Q: What does r²SCAN give for Ir5LiAl4 (#123)?
A: The intrinsic resistivity at 300 K is 3.0 μΩ·cm.

Task: estimate the GGA-PBEsol result for Y2Ir2Ag (#71).
Answer: intrinsic resistivity at 300 K 28.3 μΩ·cm

Task: estimate the r²SCAN result for Ti3In (#139).
Answer: intrinsic resistivity at 300 K 37.5 μΩ·cm

Q: What does r²SCAN give for WNbMo3 (#160)?
A: The intrinsic resistivity at 300 K is 5.2 μΩ·cm.

Task: estimate the GGA-PBEsol result for LaZnAl (#44).
Answer: intrinsic resistivity at 300 K 54.2 μΩ·cm

Task: estimate the r²SCAN result for VMoPtNi (#47).
Answer: intrinsic resistivity at 300 K 21.9 μΩ·cm

Task: estimate the GGA-PBEsol result for CaPdSiN (#129).
Answer: intrinsic resistivity at 300 K 27.5 μΩ·cm

Task: estimate the GGA-PBEsol result for CaMg6Sc (#187) (at the lattice parameters of CaMg6Y).
Answer: intrinsic resistivity at 300 K 21.4 μΩ·cm

Q: What does GGA-PBEsol give for IrNiSi (#131)?
A: The intrinsic resistivity at 300 K is 6.3 μΩ·cm.

Task: estimate the r²SCAN result for ordered Mg0.5Zn0.5Zr (#123).
Answer: intrinsic resistivity at 300 K 33.4 μΩ·cm

Q: What does r²SCAN give for Mg2NbAg3 (#123)?
A: The intrinsic resistivity at 300 K is 11.8 μΩ·cm.

Q: What does GGA-PBEsol give for YZrTe (#129)?
A: The intrinsic resistivity at 300 K is 23.7 μΩ·cm.

Q: What does r²SCAN give for TaW2Mo5 (#139)?
A: The intrinsic resistivity at 300 K is 4.6 μΩ·cm.

Q: What does GGA-PBEsol give for La2Co2I (#187)?
A: The intrinsic resistivity at 300 K is 105.9 μΩ·cm.

Task: estimate the GGA-PBEsol result for Sc3Pd2Zn3Si (P-62m).
Answer: intrinsic resistivity at 300 K 26.8 μΩ·cm

Q: What does r²SCAN give for BaPdZn2 (#160)?
A: The intrinsic resistivity at 300 K is 30.7 μΩ·cm.

Task: estimate the r²SCAN result for HfZrInN (#164).
Answer: intrinsic resistivity at 300 K 29.6 μΩ·cm

Q: What does GGA-PBEsol give for Ba2RuRhGe2 (P-4m2) (remark: doubtful)?
A: The intrinsic resistivity at 300 K is 66.1 μΩ·cm.

Task: estimate the r²SCAN result for Zr2Rh6B (#225).
Answer: intrinsic resistivity at 300 K 15.5 μΩ·cm

Task: estimate the r²SCAN result for NbTa2Mo5 (#139).
Answer: intrinsic resistivity at 300 K 4.7 μΩ·cm

Task: estimate the r²SCAN result for Ta2Ti4C3N3 (P3m1).
Answer: intrinsic resistivity at 300 K 49.7 μΩ·cm

Task: estimate the GGA-PBEsol result for HfV3Al2C2 (#156).
Answer: intrinsic resistivity at 300 K 28.1 μΩ·cm

Task: estimate the GGA-PBEsol result for Hf3NbC4 (#221).
Answer: intrinsic resistivity at 300 K 16.9 μΩ·cm

Task: estimate the GGA-PBEsol result for HfIr2Zn (#225).
Answer: intrinsic resistivity at 300 K 9.0 μΩ·cm

Q: What does GGA-PBEsol give for ScHfO2 (#194)?
A: The intrinsic resistivity at 300 K is 32.3 μΩ·cm.

Q: What does r²SCAN give for Nb3Mo5 (#69)?
A: The intrinsic resistivity at 300 K is 5.0 μΩ·cm.

Task: estimate the GGA-PBEsol result for TiVRuC (P-3m1).
Answer: intrinsic resistivity at 300 K 41.3 μΩ·cm

Q: What does r²SCAN give for HfNi6Al (#187) (at the lattice parameters of HfNi6Sn)?
A: The intrinsic resistivity at 300 K is 36.2 μΩ·cm.

Task: estimate the r²SCAN result for NiAu3 (#123).
Answer: intrinsic resistivity at 300 K 3.4 μΩ·cm

Q: What does r²SCAN give for W2IrRh (#65)?
A: The intrinsic resistivity at 300 K is 7.8 μΩ·cm.

Task: estimate the GGA-PBEsol result for Au4CuIn (#12) (at the lattice parameters of Au4AgIn).
Answer: intrinsic resistivity at 300 K 11.9 μΩ·cm

Q: What does r²SCAN give for InAu5Al (#123)?
A: The intrinsic resistivity at 300 K is 12.6 μΩ·cm.